{"formula": "MnFe3Si4", "sg": "R3", "xc": "r²SCAN", "calculated E_gap [eV]": 0.00}
{"formula": "VPdAu", "sg": "Imm2", "xc": "r²SCAN", "calculated E_gap [eV]": 0.00}
{"formula": "InVO4", "sg": "P21/m", "case": "non-spin-polarized", "xc": "r²SCAN", "calculated E_gap [eV]": 2.07}
{"formula": "HgGeSb2", "sg": "I-42d", "xc": "HSE06", "calculated E_gap [eV]": 0.00}
{"formula": "FeAlTeO6", "sg": "P-421m", "xc": "HSE06", "calculated E_gap [eV]": 3.42}
{"formula": "Al6TaV3O16", "sg": "P-1", "xc": "HSE06", "calculated E_gap [eV]": 2.85}
{"formula": "Ge3Te2Se", "sg": "P-3m1", "xc": "r²SCAN+rVV10", "remark": "without spin-orbit coupling", "calculated E_gap [eV]": 0.15}
{"formula": "CuBO2", "sg": "I-42d", "xc": "r²SCAN", "calculated E_gap [eV]": 1.13}
{"formula": "BaGe2O4", "sg": "P212121", "xc": "r²SCAN", "calculated E_gap [eV]": 4.12}
{"formula": "LuAlB2O6", "sg": "C2/c", "xc": "r²SCAN", "calculated E_gap [eV]": 6.82}
{"formula": "NiPd2O5", "sg": "P-1", "xc": "r²SCAN+U+rVV10", "calculated E_gap [eV]": 1.22}
{"formula": "BaMgP2", "sg": "Pnma", "xc": "HSE06", "calculated E_gap [eV]": 0.80}
{"formula": "Ni2WO6", "sg": "P-3", "xc": "r²SCAN+U", "calculated E_gap [eV]": 1.82}
{"formula": "MnAs2O4", "sg": "P42/mbc", "xc": "HSEsol", "calculated E_gap [eV]": 3.21}
{"formula": "NaNbO3", "sg": "Fd-3m", "xc": "DD-r²SCANH with spin-orbit coupling", "calculated E_gap [eV]": 4.89, "measured": "NaNbO3 (Pbcm): band gap 3.4 eV (photoconductivity)"}
{"formula": "Mg4Te3S", "sg": "Amm2", "xc": "HSE06", "calculated E_gap [eV]": 2.54}